{"formula": "vacancy-compensated Gd-doped Hf0.5Zr0.5O2 in the antipolar Pbca structure, 12.5% Gd on cation sites, 3.12% V_O on O sites", "case": "clamped to the polar phase's (111) plane at -2% biaxial strain, in its own lowest orientation, one quasi-random Hf14Zr14Gd4O62 cell", "xc": "r2SCAN+rVV10", "average Bader charge per Gd atom [e]": 2.21, "average Bader charge per Hf atom [e]": 2.72, "average Bader charge per Zr atom [e]": 2.68, "average Bader charge per O atom [e]": -1.36}